ThSi2N2 (P-3m1, no. 164) was studied in r²SCAN, where its magnetization M equals 0.00 Bohr magnetons per atom.

LiPtBi (P4/nmm) was studied in r2SCAN+rVV10, where its magnetization M equals 0.00 Bohr magnetons per atom.

Within r²SCAN, trigonal YOF is found to have a magnetization M of 0.00 Bohr magnetons per atom.

Within r2SCAN+rVV10, MgLiCl3 (R-3, no. 148) is found to have a magnetization M of 0.00 Bohr magnetons per atom.

Within r²SCAN, CoMnScSi2 (I-4m2, no. 119) is found to have a magnetization M of 0.72 Bohr magnetons per atom.

Bi3Pd2Ni2Sb (Pmm2, no. 25) was studied in r²SCAN, where its magnetization M equals 0.00 Bohr magnetons per atom.

Within LDA, Sm2Bi4O9 (Ibam) (remark: 4f moments left out) is found to have a magnetization M of 0.00 Bohr magnetons per atom.

Within r2SCAN+rVV10, Sc2NCl2 (R-3m, no. 166) is found to have a magnetization M of 0.00 Bohr magnetons per atom.

Within r²SCAN, cubic CaF2 is found to have a magnetization M of 0.00 Bohr magnetons per atom.

Within r²SCAN, Ta6N2H (P-31m, no. 162) is found to have a magnetization M of 0.00 Bohr magnetons per atom.

Within r2SCAN+rVV10, MgAl2Te4 (R-3m) is found to have a magnetization M of 0.00 Bohr magnetons per atom.

AlMgLaS4 (I222, no. 23) was studied in r²SCAN, where its magnetization M equals 0.00 Bohr magnetons per atom.

Within r²SCAN, CoP2 (P2_1/c, no. 14) is found to have a magnetization M of 0.00 Bohr magnetons per atom.

Within r2SCAN+rVV10, Ba2OTe (R-3m) is found to have a magnetization M of 0.00 Bohr magnetons per atom.

NiLi2O2 (P-3m1, no. 164) was studied in r²SCAN, where its magnetization M equals 0.00 Bohr magnetons per atom.

CdGeO3 ilmenite was studied in HSE06, where its magnetization M equals 0.00 Bohr magnetons per atom.

Within r²SCAN, TbKF4 (I4_1/amd, no. 141) (remark: 4f moments left out) is found to have a magnetization M of 0.00 Bohr magnetons per atom.

Within r²SCAN, NiThN2 (I4/mcm) is found to have a magnetization M of 0.00 Bohr magnetons per atom.

NiLaSi (P4/nmm, no. 129) was studied in r²SCAN, where its magnetization M equals 0.00 Bohr magnetons per atom.

Within r2SCAN+rVV10, Rb4H3Cl (Im-3m, no. 229) is found to have a magnetization M of 0.00 Bohr magnetons per atom.

BiLa3 (Pm-3m, no. 221) was studied in PBE, where its magnetization M equals 0.00 Bohr magnetons per atom.

Within PBE, YCo2Si2 (I4/mmm) is found to have a magnetization M of 0.00 Bohr magnetons per atom.

Sn2RuAc (Cmcm, no. 63) was studied in r²SCAN, where its magnetization M equals 0.00 Bohr magnetons per atom.

Within r2SCAN+rVV10, K2Pd7Sb2 (P321) is found to have a magnetization M of 0.00 Bohr magnetons per atom.